DFT results

Crystal & Case & Theory & Remark & Result \\
\hline
reaction RuCl2(CO)3(g) + CH3OH(g) → Ru(s) + HCHO(g) + 3 CO(g) + 2 HCl(g) & - & ωB97M-V with measured sublimation enthalpies & this method missed its lab check & heat of reaction at 298 K (ΔH) 1.59 eV \\
SiH₂Cl(ads) → SiHCl(ads) + H(ads) on Si-terminated CoSi₂(111) & - & rev-vdW-DF2 & not checked against measurements & reaction energy with each species adsorbed separately -0.31 eV \\
gas-phase reaction CdI → Cd + I & - & a collision-limit estimate on ωB97M(2)//PBE0-D3(BJ) & not checked against measurements & maximum possible log10 k∞ at 200 °C, k∞ in s⁻¹ 2.7; maximum possible log10 k∞ at 300 °C, k∞ in s⁻¹ 4.6; maximum possible log10 k∞ at 400 °C, k∞ in s⁻¹ 6.0 \\
amorphous mixed oxide of indium, gallium and zinc in the atomic proportions 1:1:2 & O atom (bonded to 2 Ga and 2 Zn; to 2 Ga and 1 Zn without the defect; 2.92 Å from the defect) at an O vacancy (charge 0; the missing O was bonded to 2 In and 2 Zn; nearest metals Zn at 1.7 Å, In at 2.2 Å, In at 2.6 Å, Zn at 3.0 Å and Ga at 3.1 Å) & r2SCAN & such values missed their lab check; a learned potential made the glass & ¹⁷O NMR quadrupolar coupling parameter C_Q 3.08 MHz; asymmetry parameter η of the electric field gradient tensor 0.27 \\